Simulation summary

PBEsol ΔSCF on r2SCAN+rVV10 geometries gives a surface Ta atom (bonded to 5 N, and to Zn and C of the adsorbate; 0.6 Å below the adsorbate-free surface's top heavy atom; one of 2 alike) beside intact adsorbed ZnEt2 on distorted form of the adsorbate-free c-TaN(100) surface (θ = 0.65 nm⁻²) (remark: its lab check passed, but had no case like this; the thin slab distorts; the surface is metastable, as it has a lower form; the slab is probably too thin, so it may be 0.4 eV off) a core-level Ta 4f7/2 binding-energy shift (relative to the substrate's own line) of -0.18 eV.